Q: What does transition-state theory with Eckart tunneling on ωB97M-V//ωB97X-D3(BJ) (ωB97X-V for some structures) give for the vapor-phase ligand metathesis of ReCl5 with BH3 giving ReHCl4 and BH2Cl (remark: not checked against measurements; overstated, as the saddle lies below the reactants; strong spin-orbit coupling is left out)?
A: The log10 rate constant (cm3 molecule-1 s-1, 100 °C, high-P limit) is -11.5, the log10 rate constant (cm3 molecule-1 s-1, 200 °C, high-P limit) is -11.6, the log10 rate constant (cm3 molecule-1 s-1, 300 °C, high-P limit) is -11.6 and the log10 rate constant (cm3 molecule-1 s-1, 400 °C, high-P limit) is -11.6.

Q: What does transition-state theory with Eckart tunneling on PBE0-D3(BJ)//ωB97X-D3(BJ) give for the gas-phase protolysis YCp3 + HI → YCp2I + CpH (remark: the same calculation in ωB97M-V missed its lab check on rates)?
A: The log10 rate constant (cm3 molecule-1 s-1, 100 °C, high-P limit) is -11.7, the log10 rate constant (cm3 molecule-1 s-1, 200 °C, high-P limit) is -12.0, the log10 rate constant (cm3 molecule-1 s-1, 300 °C, high-P limit) is -12.2 and the log10 rate constant (cm3 molecule-1 s-1, 400 °C, high-P limit) is -12.3.

Task: estimate the transition-state theory with Eckart tunneling on PBE0-D3(BJ)//ωB97X-D3(BJ) result for the gas-phase ligand exchange Ir(EtCp)(CO)2 + Al(CH3)3 → Ir(CH3)(CO)2 + Al(EtCp)(CH3)2 (remark: not checked against measurements).
Answer: log10 rate constant (cm3 molecule-1 s-1, 100 °C, high-P limit) -31.9, log10 rate constant (cm3 molecule-1 s-1, 200 °C, high-P limit) -27.7, log10 rate constant (cm3 molecule-1 s-1, 300 °C, high-P limit) -25.6 and log10 rate constant (cm3 molecule-1 s-1, 400 °C, high-P limit) -24.1

Task: estimate the transition-state theory with Eckart tunneling on r2SCAN-D4//ωB97X-D3(BJ) result for the vapor-phase ligand metathesis of WH2F4 with SiH4 giving WH3F3 and SiH3F (remark: not checked against measurements; a structure keeps a stray imaginary mode).
Answer: log10 rate constant (cm3 molecule-1 s-1, 100 °C, high-P limit) -16.8, log10 rate constant (cm3 molecule-1 s-1, 200 °C, high-P limit) -16.1, log10 rate constant (cm3 molecule-1 s-1, 300 °C, high-P limit) -15.6 and log10 rate constant (cm3 molecule-1 s-1, 400 °C, high-P limit) -15.2

Q: What does transition-state theory with Eckart tunneling on ωB97M-V//ωB97X-D3(BJ) give for the gas-phase proton-transfer reaction Ta(CH3O)3(OH)2 + H2O → Ta(CH3O)2(OH)3 + CH3OH (remark: this method missed its lab check on rates; overstated, as the saddle lies below the reactants)?
A: The log10 rate constant (cm3 molecule-1 s-1, 100 °C, high-P limit) is -13.1, the log10 rate constant (cm3 molecule-1 s-1, 200 °C, high-P limit) is -13.3, the log10 rate constant (cm3 molecule-1 s-1, 300 °C, high-P limit) is -13.4 and the log10 rate constant (cm3 molecule-1 s-1, 400 °C, high-P limit) is -13.5.

Task: estimate the transition-state theory with Eckart tunneling on ωB97M-V//ωB97X-D3(BJ) result for the gas-phase ligand exchange Pt(CH3)2(CO)2 + AlH3 → PtH(CH3)(CO)2 + AlH2(CH3) (remark: not checked against measurements; a lower saddle may exist; overstated, as the saddle lies below the reactants).
Answer: log10 rate constant (cm3 molecule-1 s-1, 100 °C, high-P limit) -10.2, log10 rate constant (cm3 molecule-1 s-1, 200 °C, high-P limit) -10.9, log10 rate constant (cm3 molecule-1 s-1, 300 °C, high-P limit) -11.4 and log10 rate constant (cm3 molecule-1 s-1, 400 °C, high-P limit) -11.7

Task: estimate the transition-state theory with Eckart tunneling on r2SCAN-D4//ωB97X-D3(BJ) result for the abstraction reaction ZrF4 + SiCl3 → ZrF3 + SiCl3F in the gas phase (remark: not checked against measurements).
Answer: log10 rate constant (cm3 molecule-1 s-1, 100 °C, high-P limit) -17.8, log10 rate constant (cm3 molecule-1 s-1, 200 °C, high-P limit) -17.1, log10 rate constant (cm3 molecule-1 s-1, 300 °C, high-P limit) -16.6 and log10 rate constant (cm3 molecule-1 s-1, 400 °C, high-P limit) -16.3

Q: What does transition-state theory with Eckart tunneling on PBE0-D3(BJ)//ωB97X-D3(BJ) give for the gas-phase oxidative addition NbHCp2 + NH3 → NbH2(NH2)Cp2 (remark: the same calculation in ωB97M-V missed its lab check on rates; needs a change of spin, so may be far slower; another path, which needs no crossing of spins, may set the rate; may be far slower at low pressure)?
A: The singlet-channel log₁₀[k∞(100 °C)/(cm³ molecule⁻¹ s⁻¹)] is -20.8, the singlet-channel log₁₀[k∞(200 °C)/(cm³ molecule⁻¹ s⁻¹)] is -19.4, the singlet-channel log₁₀[k∞(300 °C)/(cm³ molecule⁻¹ s⁻¹)] is -18.4 and the singlet-channel log₁₀[k∞(400 °C)/(cm³ molecule⁻¹ s⁻¹)] is -17.7.

Task: estimate the transition-state theory with Eckart tunneling on r2SCAN-D4//ωB97X-D3(BJ) result for the gas-phase proton-transfer reaction Ta(CH3)3Cl2 + HBr → Ta(CH3)2BrCl2 + CH4 (remark: the same calculation in ωB97M-V missed its lab check on rates).
Answer: log10 rate constant (cm3 molecule-1 s-1, 100 °C, high-P limit) -16.3, log10 rate constant (cm3 molecule-1 s-1, 200 °C, high-P limit) -15.7, log10 rate constant (cm3 molecule-1 s-1, 300 °C, high-P limit) -15.3 and log10 rate constant (cm3 molecule-1 s-1, 400 °C, high-P limit) -14.9

Task: estimate the transition-state theory with Eckart tunneling on PW6B95-D3(BJ)//ωB97X-D3(BJ) result for the gas-phase ligand exchange WBr5 + TiCl4 → WBr4Cl + TiBrCl3 (remark: not checked against measurements; overstated, as the saddle lies below the reactants; strong spin-orbit coupling is left out).
Answer: log10 rate constant (cm3 molecule-1 s-1, 100 °C, high-P limit) -13.1, log10 rate constant (cm3 molecule-1 s-1, 200 °C, high-P limit) -13.7, log10 rate constant (cm3 molecule-1 s-1, 300 °C, high-P limit) -14.1 and log10 rate constant (cm3 molecule-1 s-1, 400 °C, high-P limit) -14.4

Task: estimate the transition-state theory with Eckart tunneling on PW6B95-D3(BJ)//ωB97X-D3(BJ) result for the gas-phase protolysis Pt(CH3O)F5 + CH3OH → Pt(CH3O)2F4 + HF (remark: the same calculation in ωB97M-V missed its lab check on rates; a species has a lower, rearranged form; one step's saddle wasn't found in DFT; overstated, as the saddle lies below the reactants; strong spin-orbit coupling is left out).
Answer: log10 rate constant (cm3 molecule-1 s-1, 100 °C, high-P limit) -14.1, log10 rate constant (cm3 molecule-1 s-1, 200 °C, high-P limit) -14.1, log10 rate constant (cm3 molecule-1 s-1, 300 °C, high-P limit) -14.0 and log10 rate constant (cm3 molecule-1 s-1, 400 °C, high-P limit) -13.9

Task: estimate the transition-state theory with Eckart tunneling on ωB97M-V//ωB97X-D3(BJ) result for the gas-phase reaction Al(CH3CH(CH3)O)(CH3)2 + HI → Al(CH3CH(CH3)O)(CH3)I + CH4 (remark: this method missed its lab check on rates).
Answer: log10 rate constant (cm3 molecule-1 s-1, 100 °C, high-P limit) -17.2, log10 rate constant (cm3 molecule-1 s-1, 200 °C, high-P limit) -16.5, log10 rate constant (cm3 molecule-1 s-1, 300 °C, high-P limit) -16.0 and log10 rate constant (cm3 molecule-1 s-1, 400 °C, high-P limit) -15.7

Task: estimate the transition-state theory with Eckart tunneling on PBE0-D3(BJ)//ωB97X-D3(BJ) result for the gas-phase proton-transfer reaction B(CH3)3 + HI → BI(CH3)2 + CH4 (remark: the same calculation in ωB97M-V missed its lab check on rates).
Answer: log10 rate constant (cm3 molecule-1 s-1, 100 °C, high-P limit) -20.8, log10 rate constant (cm3 molecule-1 s-1, 200 °C, high-P limit) -19.3, log10 rate constant (cm3 molecule-1 s-1, 300 °C, high-P limit) -18.2 and log10 rate constant (cm3 molecule-1 s-1, 400 °C, high-P limit) -17.4

Q: What does transition-state theory with Eckart tunneling on r2SCAN-D4//ωB97X-D3(BJ) give for the gas-phase insertion WH2Cp2 + SiHCl → WH(SiH2Cl)Cp2 (remark: the same calculation in ωB97M-V missed its lab check on rates; overstated, as the saddle lies below the reactants; may be far slower at low pressure)?
A: The log10 rate constant (cm3 molecule-1 s-1, 100 °C, high-P limit) is -9.5, the log10 rate constant (cm3 molecule-1 s-1, 200 °C, high-P limit) is -9.7, the log10 rate constant (cm3 molecule-1 s-1, 300 °C, high-P limit) is -10.2 and the log10 rate constant (cm3 molecule-1 s-1, 400 °C, high-P limit) is -10.8.

Task: estimate the transition-state theory with Eckart tunneling on CCSD(T)//ωB97X-D3(BJ) result for the gas-phase proton-transfer reaction ReF6 + HI → ReF5I + HF (remark: the same calculation in ωB97M-V missed its lab check on rates; strong spin-orbit coupling is left out; its basis overbinds saddles with such heavy atoms, so the barrier is probably too low).
Answer: log10 rate constant (cm3 molecule-1 s-1, 100 °C, high-P limit) -28.4, log10 rate constant (cm3 molecule-1 s-1, 200 °C, high-P limit) -25.2, log10 rate constant (cm3 molecule-1 s-1, 300 °C, high-P limit) -23.1 and log10 rate constant (cm3 molecule-1 s-1, 400 °C, high-P limit) -21.6

Q: What does transition-state theory with Eckart tunneling on ωB97M-V//ωB97X-D3(BJ) give for the addition channel of the gas-phase VOCl3 + SiH2Cl2 reaction leading to V(SiH2ClO)Cl4 (remark: not checked against measurements; may be far slower at low pressure)?
A: The log10 rate constant (cm3 molecule-1 s-1, 100 °C, high-P limit) is -32.8, the log10 rate constant (cm3 molecule-1 s-1, 200 °C, high-P limit) is -29.1, the log10 rate constant (cm3 molecule-1 s-1, 300 °C, high-P limit) is -26.6 and the log10 rate constant (cm3 molecule-1 s-1, 400 °C, high-P limit) is -24.8.

Task: estimate the transition-state theory with Eckart tunneling on r2SCAN-D4//ωB97X-D3(BJ) result for the gas-phase ligand exchange Ni(acac)2 + SiH2I2 → Ni(acac)I + SiH2IOC(CH3)(CHC(CH3)(O)) (acac: acetylacetonate) (remark: not checked against measurements; a ground state's spin is unsure; overstated, as the saddle lies below the reactants).
Answer: log10 rate constant (cm3 molecule-1 s-1, 100 °C, high-P limit) -18.8, log10 rate constant (cm3 molecule-1 s-1, 200 °C, high-P limit) -18.4, log10 rate constant (cm3 molecule-1 s-1, 300 °C, high-P limit) -18.2 and log10 rate constant (cm3 molecule-1 s-1, 400 °C, high-P limit) -18.0

Q: What does transition-state theory with Eckart tunneling on ωB97M-V//ωB97X-D3(BJ) give for the gas-phase protolysis Ga(CH3)3 + (CH3)2NNH2 → Ga(CH3N(CH3)NH)(CH3)2 + CH4 (remark: this method missed its lab check on rates)?
A: The log10 rate constant (cm3 molecule-1 s-1, 100 °C, high-P limit) is -23.0, the log10 rate constant (cm3 molecule-1 s-1, 200 °C, high-P limit) is -21.5, the log10 rate constant (cm3 molecule-1 s-1, 300 °C, high-P limit) is -20.4 and the log10 rate constant (cm3 molecule-1 s-1, 400 °C, high-P limit) is -19.5.

Q: What does transition-state theory with Eckart tunneling on CCSD(T)//ωB97X-D3(BJ) give for the gas-phase oxidative addition PtCl2(CO) + HBr → PtHBrCl2(CO) (remark: the same calculation in ωB97M-V missed its lab check on rates; overstated, as the saddle lies below the reactants; may be far slower at low pressure; its basis overbinds saddles with such heavy atoms, so the barrier is probably too low)?
A: The log10 rate constant (cm3 molecule-1 s-1, 100 °C, high-P limit) is -11.7, the log10 rate constant (cm3 molecule-1 s-1, 200 °C, high-P limit) is -12.0, the log10 rate constant (cm3 molecule-1 s-1, 300 °C, high-P limit) is -12.2 and the log10 rate constant (cm3 molecule-1 s-1, 400 °C, high-P limit) is -12.3.

Task: estimate the transition-state theory with Eckart tunneling on PW6B95-D3(BJ)//ωB97X-D3(BJ) result for the gas-phase addition MoO2Br2 + SiH3N(CH3)2 → MoO(N(CH3)2)(SiH3O)Br2 (remark: not checked against measurements; may be far slower at low pressure).
Answer: log10 rate constant (cm3 molecule-1 s-1, 100 °C, high-P limit) -18.6, log10 rate constant (cm3 molecule-1 s-1, 200 °C, high-P limit) -18.1, log10 rate constant (cm3 molecule-1 s-1, 300 °C, high-P limit) -17.8 and log10 rate constant (cm3 molecule-1 s-1, 400 °C, high-P limit) -17.6

Q: What does transition-state theory with Eckart tunneling on PBE0-D3(BJ)//ωB97X-D3(BJ) give for the gas-phase reaction Hf(CH3O)3Cp + SiH3NHSiH3 → Hf(N(SiH3)2)(CH3O)2Cp + CH3OH (second reactant: a molecular model of an imide bridge; surface modeled: silicon nitride) (remark: not checked against measurements)?
A: The log10 rate constant (cm3 molecule-1 s-1, 100 °C, high-P limit) is -19.8, the log10 rate constant (cm3 molecule-1 s-1, 200 °C, high-P limit) is -19.0, the log10 rate constant (cm3 molecule-1 s-1, 300 °C, high-P limit) is -18.5 and the log10 rate constant (cm3 molecule-1 s-1, 400 °C, high-P limit) is -18.1.

Task: estimate the transition-state theory with Eckart tunneling on r2SCAN-D4//ωB97X-D3(BJ) result for the vapor-phase ligand metathesis of Ti(CH3)Cl3 with Al(C2H5)3 giving Ti(C2H5)Cl3 and Al(C2H5)2(CH3) (remark: not checked against measurements).
Answer: log10 rate constant (cm3 molecule-1 s-1, 100 °C, high-P limit) -18.3, log10 rate constant (cm3 molecule-1 s-1, 200 °C, high-P limit) -17.9, log10 rate constant (cm3 molecule-1 s-1, 300 °C, high-P limit) -17.6 and log10 rate constant (cm3 molecule-1 s-1, 400 °C, high-P limit) -17.3

Task: estimate the transition-state theory with Eckart tunneling on r2SCAN-D4//ωB97X-D3(BJ) result for the abstraction reaction SiCl4 + GeH3 → SiCl3 + GeH3Cl in the gas phase.
Answer: log10 rate constant (cm3 molecule-1 s-1, 100 °C, high-P limit) -21.0, log10 rate constant (cm3 molecule-1 s-1, 200 °C, high-P limit) -19.1, log10 rate constant (cm3 molecule-1 s-1, 300 °C, high-P limit) -17.9 and log10 rate constant (cm3 molecule-1 s-1, 400 °C, high-P limit) -17.1

Task: estimate the transition-state theory with Eckart tunneling on PBE0-D3(BJ)//ωB97X-D3(BJ) result for the gas-phase silylation ReF6 + Si2Cl6 → Re(SiCl3)F5 + SiCl3F (remark: not checked against measurements; strong spin-orbit coupling is left out).
Answer: log10 rate constant (cm3 molecule-1 s-1, 100 °C, high-P limit) -48.9, log10 rate constant (cm3 molecule-1 s-1, 200 °C, high-P limit) -41.9, log10 rate constant (cm3 molecule-1 s-1, 300 °C, high-P limit) -37.2 and log10 rate constant (cm3 molecule-1 s-1, 400 °C, high-P limit) -34.0

Q: What does transition-state theory with Eckart tunneling on PBE0-D3(BJ)//ωB97X-D3(BJ) give for the oxidative addition reaction RhH(PF3)3 + Si2H6 → RhH(SiH3)2(PF3)3 in the gas phase (remark: the same calculation in ωB97M-V missed its lab check on rates; overstated, as the saddle lies below the reactants; may be far slower at low pressure)?
A: The log10 rate constant (cm3 molecule-1 s-1, 100 °C, high-P limit) is -14.5, the log10 rate constant (cm3 molecule-1 s-1, 200 °C, high-P limit) is -14.7, the log10 rate constant (cm3 molecule-1 s-1, 300 °C, high-P limit) is -14.7 and the log10 rate constant (cm3 molecule-1 s-1, 400 °C, high-P limit) is -14.8.

Task: estimate the transition-state theory with Eckart tunneling on PW6B95-D3(BJ)//ωB97X-D3(BJ) result for the gas-phase reaction MoO2Br2 + SiCl(OSiH3)3 → MoO(OSi(OSiH3)3)Br2Cl (second reactant: a molecular model of a chloride; surface modeled: silica) (remark: not checked against measurements; another of the model's groups binds in the highest saddle, which may lie too low).
Answer: log10 rate constant (cm3 molecule-1 s-1, 100 °C, high-P limit) -26.3, log10 rate constant (cm3 molecule-1 s-1, 200 °C, high-P limit) -24.5, log10 rate constant (cm3 molecule-1 s-1, 300 °C, high-P limit) -23.2 and log10 rate constant (cm3 molecule-1 s-1, 400 °C, high-P limit) -22.3

Q: What does transition-state theory with Eckart tunneling on PBE0-D3(BJ)//ωB97X-D3(BJ) give for the vapor-phase ligand metathesis of Ga(CH3)3 with SiF4 giving Ga(CH3)2F and SiF3CH3 (remark: not checked against measurements)?
A: The log10 rate constant (cm3 molecule-1 s-1, 100 °C, high-P limit) is -24.8, the log10 rate constant (cm3 molecule-1 s-1, 200 °C, high-P limit) is -22.6, the log10 rate constant (cm3 molecule-1 s-1, 300 °C, high-P limit) is -21.2 and the log10 rate constant (cm3 molecule-1 s-1, 400 °C, high-P limit) is -20.1.

Task: estimate the transition-state theory with Eckart tunneling on r2SCAN-D4//ωB97X-D3(BJ) result for the gas-phase insertion SiHCl3 + SiHCl → SiH2ClSiCl3 (remark: the same calculation in ωB97M-V missed its lab check on rates; may be far slower at low pressure).
Answer: log10 rate constant (cm3 molecule-1 s-1, 100 °C, high-P limit) -12.3, log10 rate constant (cm3 molecule-1 s-1, 200 °C, high-P limit) -12.7, log10 rate constant (cm3 molecule-1 s-1, 300 °C, high-P limit) -13.0 and log10 rate constant (cm3 molecule-1 s-1, 400 °C, high-P limit) -13.2

Q: What does transition-state theory with Eckart tunneling on PBE0-D3(BJ)//ωB97X-D3(BJ) give for the gas-phase protolysis MoOCl4 + HBr → MoOBrCl3 + HCl (remark: the same calculation in ωB97M-V missed its lab check on rates)?
A: The log10 rate constant (cm3 molecule-1 s-1, 100 °C, high-P limit) is -17.7, the log10 rate constant (cm3 molecule-1 s-1, 200 °C, high-P limit) is -16.8, the log10 rate constant (cm3 molecule-1 s-1, 300 °C, high-P limit) is -16.1 and the log10 rate constant (cm3 molecule-1 s-1, 400 °C, high-P limit) is -15.7.

Task: estimate the transition-state theory with Eckart tunneling on ωB97M-V//ωB97X-D3(BJ) result for the vapor-phase ligand metathesis of GaH(CH3)2 with SiH4 giving GaH2(CH3) and SiH3CH3 (remark: not checked against measurements).
Answer: log10 rate constant (cm3 molecule-1 s-1, 100 °C, high-P limit) -30.4, log10 rate constant (cm3 molecule-1 s-1, 200 °C, high-P limit) -26.8, log10 rate constant (cm3 molecule-1 s-1, 300 °C, high-P limit) -24.4 and log10 rate constant (cm3 molecule-1 s-1, 400 °C, high-P limit) -22.8

Q: What does transition-state theory with Eckart tunneling on PW6B95-D3(BJ)//ωB97X-D3(BJ) give for the vapor-phase ligand metathesis of Si(CH3)4 with GeH4 giving SiH(CH3)3 and GeH3CH3 (remark: not checked against measurements)?
A: The log10 rate constant (cm3 molecule-1 s-1, 100 °C, high-P limit) is -59.2, the log10 rate constant (cm3 molecule-1 s-1, 200 °C, high-P limit) is -49.4, the log10 rate constant (cm3 molecule-1 s-1, 300 °C, high-P limit) is -43.0 and the log10 rate constant (cm3 molecule-1 s-1, 400 °C, high-P limit) is -38.5.

Task: estimate the transition-state theory with Eckart tunneling on PW6B95-D3(BJ)//ωB97X-D3(BJ) result for the gas-phase ligand exchange Hf(N(CH3)2)3Cp + AlH3 → HfH(N(CH3)2)3 + AlH2Cp (remark: not checked against measurements; in ωB97M-V at 300 °C it's limited by the products' separation, so only an upper bound; overstated, as the saddle lies below the reactants; the pair may be trapped as a complex).
Answer: log10 rate constant (cm3 molecule-1 s-1, 100 °C, high-P limit) -19.1, log10 rate constant (cm3 molecule-1 s-1, 200 °C, high-P limit) -16.6, log10 rate constant (cm3 molecule-1 s-1, 300 °C, high-P limit) -15.0 and log10 rate constant (cm3 molecule-1 s-1, 400 °C, high-P limit) -13.9